Formula; Symmetry; System; Functional; Result
TaNb2P3; No. 8; -; MACE-MPA-0+D3(BJ) (machine-learned potential); formation enthalpy -1.04 eV per atom
HfTiO4; I-4m2; +1% biaxial strain in the (001) plane; PET-OMat-S (machine-learned potential); "E_strain 2.260 meV atom⁻¹; average in-plane normal stress (+ tensile, − compressive) 2.812 GPa"
AuInSe2; No. 156; -; DFT-LDA; "D(E) averaged from about 0.2 eV below to about 0.2 eV above EF 0.187 states/eV per atom; mean Fermi velocity ⟨vF⟩ 3.468 10⁵ m/s"
NbO2; No. 12; at the lattice parameters of VO2; DFT (PBE); "mean NN distance 1.859 Å; avg. 1NN shell distance (Nb site) 1.979 Å"